According to RPBE ΔSCF on r²SCAN+rVV10 geometries, an N atom (bonded to 2 C and Si) of intact adsorbed SiH(NMe2)3 on TiN(100) (clean surface) (coverage 0.86 per nm²) (remark: its lab check passed, but had no case like this; the hole is probably overscreened in this small cell) has a core-level N 1s binding energy (from the Fermi level, calibrated to one measured line) of 399.38 eV and a core-level N 1s binding-energy shift (relative to the substrate's own line) of 2.16 eV.
According to HSE06 ΔSCF on r²SCAN+rVV10 geometries, an N atom (in C6H18HfN3; bonded to 2 C and Hf) of the adsorbed product of the step Hf(NMe2)4 → Hf(NMe2)3* + NMe2* on clean anatase TiO2(101) (coverage 0.86 per nm²) (remark: its lab check passed, but had no case like this; the product may have lower forms) has a core-level N 1s binding energy (from the vacuum level of the adsorbate-free surface, calibrated to one measured line) of 403.32 eV.
According to HSE06 ΔSCF on r²SCAN+rVV10 geometries, an N atom (bonded to 2 Si of the surface) of reacted NF3 (split into N (on Si) and 3 × F (on Si)) on Cl-covered Si(100)-p(2×1) with all dimers doubly occupied (one Cl per dimer Si) (coverage 0.85 per nm²) (remark: other products may be lower) has a core-level N 1s binding energy (from the vacuum level of the adsorbate-free surface, calibrated to one measured line) of 401.30 eV.
According to r²SCAN ΔSCF on HSE06 geometries, an N atom (bonded to 1 Si at 1.69 Å and 3 Hf at 2.05 to 2.65 Å; 0.4 Å into the amorphous SiO2 from the SiO2/HfO2 interface nearest the channel's lower face) in a stack of (001) silicon with HfO2 over a nitrogen-containing SiO2 interlayer (remark: atoms' shifts narrowly missed their lab check; one small model of the interface; a final state kept from drawing electrons into an empty level) has a core-level N 1s binding energy (from the valence band maximum of Si, calibrated to one measured line) of 396.46 eV.
At the PBEsol ΔSCF on r²SCAN geometries level, an N atom (bonded to 5 Ti at 2.01 to 2.12 Å; 3.0 Å from the defect's centre; 2.2 Å into the electrode from the electrode's outer plane) at F on N's site (in the electrode's outer plane) in a stack of amorphous HfO2 capacitor with TiN(001) electrodes and 5.2 excess O atoms per nm² (remark: atoms' shifts narrowly missed their lab check; one small model of the interface; the stack has a lower, rebuilt form; includes a wider rearrangement of the stack; atoms move off their sites) shows a core-level N 1s binding energy (from the Fermi level, calibrated to one measured line) of 396.87 eV, a core-level N 1s binding-energy shift (relative to the mean line inside the electrode without the defect) of -0.62 eV, an initial-state part of the N 1s shift (relative to the mean line inside the electrode without the defect) of -0.58 eV and a final-state (screening) part of the N 1s shift (relative to the mean line inside the electrode without the defect) of -0.04 eV.
According to PBEsol ΔSCF on r²SCAN+rVV10 geometries, an N atom (bonded to 2 C and Hf; one of 2 alike) of intact adsorbed Hf(NMe2)4 on pristine Ir(111) (coverage 0.98 per nm²) (remark: its lab check passed, but had no case like this) has a core-level N 1s binding energy (from the Fermi level, calibrated to one measured line) of 397.59 eV.
According to PBEsol ΔSCF on r²SCAN+rVV10 geometries, an N atom (in C2H6N; bonded to 2 C, and to 2 Mo of the surface) of reacted HfCp(NMe2)3 (split into C9H17HfN2 (on Mo and O) and C2H6N (on Mo)) on Mo(110), with half a layer of O in threefold hollows (2×1) (coverage 0.89 per nm²) (remark: its lab check passed, but had no case like this; other products may be lower) has a core-level N 1s binding energy (from the Fermi level, calibrated to one measured line) of 398.57 eV.
At the HSE06 ΔSCF on r²SCAN+rVV10 geometries level, an N atom (bonded to H, C and N; donating an H bond to O) of intact adsorbed 1,2,4-triazole on hydroxylated monoclinic HfO2(-111), with 2.3 terminal OH and 2.3 bridging OH per nm² (coverage 0.76 per nm²) (remark: its lab check passed, but had no case like this) shows a core-level N 1s binding energy (from the vacuum level of the adsorbate-free surface, calibrated to one measured line) of 406.60 eV.
According to RPBE ΔSCF on r²SCAN+rVV10 geometries, an N atom (in C6H18HfN3; bonded to 2 C and Hf) of the adsorbed product of the step Hf(NMe2)4 → Hf(NMe2)3* + NMe2* on pristine Ru(0001) (coverage 0.99 per nm²) (remark: its lab check passed, but had no case like this; the product may have lower forms; the hole is probably overscreened in this small cell) has a core-level N 1s binding energy (from the Fermi level, calibrated to one measured line) of 398.04 eV.
According to r²SCAN ΔSCF on r²SCAN+rVV10 geometries, an N atom (in C6H17HfN2O; bonded to 2 C and Hf; one of 2 alike) of the adsorbed product of the step O-Hf(NEtMe)3* + H2O → O-Hf(NEtMe)2(OH)* + HNEtMe (earlier: Hf(NEtMe)4 binds at O-H and loses NEtMe as HNEtMe) on α-cristobalite SiO2(101) with 4.9 single silanols per nm² (coverage 0.61 per nm²) (remark: its lab check passed, but had no case like this; the product may have lower forms) has a core-level N 1s binding energy (from the vacuum level of the adsorbate-free surface, calibrated to one measured line) of 402.72 eV.
According to HSE06 ΔSCF on r²SCAN+rVV10 geometries, an N atom (bonded to C and Ta) of gaseous (tert-butylimido)tris(dimethylamido)tantalum (Ta(NtBu)(NMe2)3) (isolated molecule) (remark: its lab check passed, but lacked some of these elements) has a core-level N 1s binding energy (from the vacuum level, calibrated to one measured line) of 401.76 eV and a core-level N 1s binding-energy shift (relative to N bonded to 3 H in gaseous NH3) of -3.76 eV.
According to PBEsol ΔSCF on r²SCAN+rVV10 geometries, a surface N atom (bonded to 2 Si, and to Hf of the adsorbate; 1.4 Å below the adsorbate-free surface's top heavy atom) beside the adsorbed product of the step N-H* + Hf(OMe)4 → N-Hf(OMe)3* + MeOH on β-Si3N4(0001) with 6.0 NH2 and 6.0 NH per nm² (coverage 0.67 per nm²) (remark: its lab check passed, but had no case like this; the product may have lower forms) has a core-level N 1s binding energy (from the vacuum level of the adsorbate-free surface, calibrated to one measured line) of 399.72 eV and a core-level N 1s binding-energy shift (relative to the substrate's own line) of -0.83 eV.